{"formula": "CH3CH adsorbed on the Ir (100) facet", "xc": "rev-vdW-DF2", "q_Bader(ads) [e]": -0.13, "ΔΦ upon adsorption (1 adsorbate per 1.19 nm²) [eV]": -0.39, "highest harmonic vibrational frequency of the adsorbate [cm^-1]": 2961}
{"formula": "bis(ethylcyclopentadienyl)ruthenium on pristine rhodium (111)", "case": "molecularly adsorbed at 1.01 per nm²", "xc": "r2SCAN+rVV10", "remark": "partly dissociated, with a bond stretched by over 18%", "total Bader charge summed over the adsorbate atoms, net of nuclear charge [e]": 0.00}